Computed values

[r2SCAN-D4/SMD//B3LYP-D4] the aqueous cleavage of the Si-O bond of SiH(SiH3)2-OH (a cluster model of silicon) by acid hydrolysis with H3O⁺, 3 further explicit waters, etchant at 1 mol/L, associative path (remark: this method missed its lab check; probably too high, as the hydronium must stay beside the bond): ΔGRC relative to isolated reactants (T = 25 °C) = 25.9 kJ/mol, G(TS1) − G(separated reactants) for Si–O bond formation with H transfer at 25 °C = 55.6 kJ/mol, ΔG(INT) vs. separated reactants (adduct, 25 °C) = 51.7 kJ/mol, ΔG(TS2, Si–O cleavage + H transfer) vs. separated reactants at 25 °C = 55.1 kJ/mol, relative free energy of the product complex (PC) at 25 °C, with the sum of the isolated reactants set to zero = 27.6 kJ/mol
[PBE0-D3(BJ)/SMD//B3LYP-D4] the aqueous cleavage of the Si-N bond of SiF3-NHBH2 (a cluster model of SiBN) by HF with H3O⁺, 3 further explicit waters, etchant at 1 mol/L, its parts already together, associative path (remark: this method missed its lab check): ΔGRC relative to isolated reactants (T = 25 °C) = 28.1 kJ/mol, G(TS1) − G(separated reactants) for Si–F bond formation with H transfer at 25 °C = 44.6 kJ/mol, free energy of intermediate 1 (adduct) at 25 °C with respect to the separated reactants = 38.2 kJ/mol, TS2 free energy referenced to the free reactants (H-transfer step, T = 25 °C) = 59.8 kJ/mol, Gibbs free energy change from the separated reactants to the second intermediate, an adduct, at 25 °C = 21.8 kJ/mol, relative free energy of the product complex (PC) at 25 °C, with the sum of the isolated reactants set to zero = -10.5 kJ/mol